DFT results

4H-SiC, Ta_C center, 4H polytype, C k site, charge state +2, 1 unpaired electron, Ta relaxed off-site by HSE06 (remark: from a small supercell, whose images affect the defect strongly) => d(Ta–Si) for the 4th closest Si atom among the neighbours of Ta and of its initial site 2.64 Å, Ta–Si stretching force constant for the 4th nearest Si among the neighbors of Ta and of its initial site 5.9 eV/Å²